{"compound": "Ru on Ti's site in amorphous Ti42C17N41", "system": "mean over sites", "method": "r²SCAN", "remark": "not checked against measurements; a learned potential made the glass; sites were chosen for an easy hop of the host's atom", "binding energy to a neighbouring Ti vacancy (positive if they attract) [eV]": 0.09, "barrier to hop into a neighbouring Ti vacancy [eV]": 1.21, "activation energy of the vacancy hop relative to Ti's own (barrier difference less binding) [eV]": -0.29}
{"compound": "Si on Ti's site in amorphous Ti42Si8N50", "system": "mean over sites", "method": "PBEsol on r2SCAN geometries", "remark": "not checked against measurements; a learned potential made the glass; some hops differ from the host atom's; sites were chosen for an easy hop of the host's atom", "binding energy to a neighbouring Ti vacancy (positive if they attract) [eV]": 0.41}
{"compound": "Rh_Ti substitutional defect in amorphous Ti35Al15N50", "system": "site-averaged", "method": "RPBE on r2SCAN geometries", "remark": "not checked against measurements; a learned potential made the glass; only 1 site gave a value; sites were chosen for an easy hop of the host's atom", "binding energy to a neighbouring Ti vacancy (positive if they attract) [eV]": -0.49, "activation energy of the vacancy hop relative to Ti's own (barrier difference less binding) [eV]": 0.71}
{"compound": "Pd_Ti substitutional defect in amorphous TiN", "system": "site-averaged", "method": "RPBE on r2SCAN geometries", "remark": "not checked against measurements; a learned potential made the glass; sites were chosen for an easy hop of the host's atom", "binding energy to a neighbouring Ti vacancy (positive if they attract) [eV]": -0.33}
{"compound": "Zr_Ti substitutional defect in amorphous TiN", "system": "site-averaged", "method": "RPBE on r2SCAN geometries", "remark": "not checked against measurements; a learned potential made the glass; sites were chosen for an easy hop of the host's atom", "binding energy to a neighbouring Ti vacancy (positive if they attract) [eV]": 0.15, "barrier to hop into a neighbouring Ti vacancy [eV]": 1.39, "activation energy of the vacancy hop relative to Ti's own (barrier difference less binding) [eV]": 0.07}
{"compound": "Pd_Ti substitutional defect in amorphous Ti42C17N41", "system": "site-averaged", "method": "PBEsol on r2SCAN geometries", "remark": "not checked against measurements; a learned potential made the glass; some hops differ from the host atom's; sites were chosen for an easy hop of the host's atom", "binding energy to a neighbouring Ti vacancy (positive if they attract) [eV]": -0.07}
{"compound": "Ga_Ti substitutional defect in amorphous Ti42C17N41", "system": "site-averaged", "method": "r²SCAN", "remark": "not checked against measurements; a learned potential made the glass; some hops differ from the host atom's; sites were chosen for an easy hop of the host's atom", "binding energy to a neighbouring Ti vacancy (positive if they attract) [eV]": 0.46}
{"compound": "La_Ti substitutional defect in amorphous TiN", "system": "site-averaged", "method": "r²SCAN", "remark": "not checked against measurements; a learned potential made the glass; some hops differ from the host atom's; sites were chosen for an easy hop of the host's atom", "binding energy to a neighbouring Ti vacancy (positive if they attract) [eV]": 0.63, "activation energy of the vacancy hop relative to Ti's own (barrier difference less binding) [eV]": -1.19}
{"compound": "W_Ti substitutional defect in amorphous TiSi", "system": "site-averaged", "method": "r²SCAN", "remark": "not checked against measurements; a learned potential made the glass; some hops differ from the host atom's; sites were chosen for an easy hop of the host's atom", "binding energy to a neighbouring Ti vacancy (positive if they attract) [eV]": -0.07, "activation energy of the vacancy hop relative to Ti's own (barrier difference less binding) [eV]": 0.47}
{"compound": "Be on Ti's site in amorphous Ti42C17N41", "system": "mean over sites", "method": "PBEsol on r2SCAN geometries", "remark": "not checked against measurements; a learned potential made the glass; some hops differ from the host atom's; sites were chosen for an easy hop of the host's atom", "binding energy to a neighbouring Ti vacancy (positive if they attract) [eV]": 0.18, "activation energy of the vacancy hop relative to Ti's own (barrier difference less binding) [eV]": -0.55}
{"compound": "Ag on Ti's site in amorphous Ti35Al15N50", "system": "mean over sites", "method": "r²SCAN", "remark": "not checked against measurements; a learned potential made the glass; only 1 site gave a value; sites were chosen for an easy hop of the host's atom", "binding energy to a neighbouring Ti vacancy (positive if they attract) [eV]": 0.37, "barrier to hop into a neighbouring Ti vacancy [eV]": 0.86}
{"compound": "Zr on Ti's site in amorphous Ti42C17N41", "system": "mean over sites", "method": "r²SCAN", "remark": "not checked against measurements; a learned potential made the glass; some hops differ from the host atom's; sites were chosen for an easy hop of the host's atom", "binding energy to a neighbouring Ti vacancy (positive if they attract) [eV]": 0.26, "activation energy of the vacancy hop relative to Ti's own (barrier difference less binding) [eV]": -0.62}
{"compound": "Y on Ti's site in amorphous TiN", "system": "mean over sites", "method": "PBEsol on r2SCAN geometries", "remark": "not checked against measurements; a learned potential made the glass; sites were chosen for an easy hop of the host's atom", "binding energy to a neighbouring Ti vacancy (positive if they attract) [eV]": 0.31, "barrier to hop into a neighbouring Ti vacancy [eV]": 1.01, "activation energy of the vacancy hop relative to Ti's own (barrier difference less binding) [eV]": -0.69}
{"compound": "Ir on Ti's site in amorphous Ti38B25N37", "system": "mean over sites", "method": "RPBE on r2SCAN geometries", "remark": "not checked against measurements; a learned potential made the glass; some hops differ from the host atom's; sites were chosen for an easy hop of the host's atom", "binding energy to a neighbouring Ti vacancy (positive if they attract) [eV]": -0.17, "activation energy of the vacancy hop relative to Ti's own (barrier difference less binding) [eV]": 0.80}
{"compound": "Cu on Ti's site in amorphous Ti38B25N37", "system": "mean over sites", "method": "r²SCAN", "remark": "not checked against measurements; a learned potential made the glass; sites were chosen for an easy hop of the host's atom", "binding energy to a neighbouring Ti vacancy (positive if they attract) [eV]": -0.04, "barrier to hop into a neighbouring Ti vacancy [eV]": 0.32, "activation energy of the vacancy hop relative to Ti's own (barrier difference less binding) [eV]": -0.63}
{"compound": "In_Ti substitutional defect in amorphous TiN", "system": "site-averaged", "method": "PBEsol on r2SCAN geometries", "remark": "not checked against measurements; a learned potential made the glass; sites were chosen for an easy hop of the host's atom", "binding energy to a neighbouring Ti vacancy (positive if they attract) [eV]": 0.20}
{"compound": "Sn on Ti's site in amorphous Ti42Si8N50", "system": "mean over sites", "method": "PBEsol on r2SCAN geometries", "remark": "not checked against measurements; a learned potential made the glass; some hops differ from the host atom's; sites were chosen for an easy hop of the host's atom", "binding energy to a neighbouring Ti vacancy (positive if they attract) [eV]": 0.56}
{"compound": "Ru_Ti substitutional defect in amorphous Ti38B25N37", "system": "site-averaged", "method": "r²SCAN", "remark": "not checked against measurements; a learned potential made the glass; some hops differ from the host atom's; sites were chosen for an easy hop of the host's atom", "binding energy to a neighbouring Ti vacancy (positive if they attract) [eV]": -0.11}
{"compound": "Ag_Ti substitutional defect in amorphous Ti42Si8N50", "system": "site-averaged", "method": "PBEsol on r2SCAN geometries", "remark": "not checked against measurements; a learned potential made the glass; some hops differ from the host atom's; sites were chosen for an easy hop of the host's atom", "binding energy to a neighbouring Ti vacancy (positive if they attract) [eV]": -0.09}
{"compound": "Ta_Ti substitutional defect in amorphous Ti47N33O20", "system": "site-averaged", "method": "RPBE on r2SCAN geometries", "remark": "not checked against measurements; a learned potential made the glass; sites were chosen for an easy hop of the host's atom", "binding energy to a neighbouring Ti vacancy (positive if they attract) [eV]": 0.08, "barrier to hop into a neighbouring Ti vacancy [eV]": 1.20, "activation energy of the vacancy hop relative to Ti's own (barrier difference less binding) [eV]": 0.17}
{"compound": "Na_Ti substitutional defect in amorphous Ti42Si8N50", "system": "site-averaged", "method": "r²SCAN", "remark": "not checked against measurements; a learned potential made the glass; some hops differ from the host atom's; some hops don't start from their lowest state; sites were chosen for an easy hop of the host's atom", "binding energy to a neighbouring Ti vacancy (positive if they attract) [eV]": -0.40}
{"compound": "Ge_Ti substitutional defect in amorphous TiN", "system": "site-averaged", "method": "RPBE on r2SCAN geometries", "remark": "not checked against measurements; a learned potential made the glass; some hops differ from the host atom's; some hops don't start from their lowest state; sites were chosen for an easy hop of the host's atom", "binding energy to a neighbouring Ti vacancy (positive if they attract) [eV]": 0.17, "activation energy of the vacancy hop relative to Ti's own (barrier difference less binding) [eV]": -0.62}
{"compound": "W on Ti's site in amorphous Ti35Al15N50", "system": "mean over sites", "method": "PBEsol on r2SCAN geometries", "remark": "not checked against measurements; a learned potential made the glass; some hops differ from the host atom's; sites were chosen for an easy hop of the host's atom", "binding energy to a neighbouring Ti vacancy (positive if they attract) [eV]": 0.02, "activation energy of the vacancy hop relative to Ti's own (barrier difference less binding) [eV]": 0.08}
{"compound": "W_Ti substitutional defect in amorphous TiN", "system": "site-averaged", "method": "PBEsol on r2SCAN geometries", "remark": "not checked against measurements; a learned potential made the glass; sites were chosen for an easy hop of the host's atom", "binding energy to a neighbouring Ti vacancy (positive if they attract) [eV]": -0.05}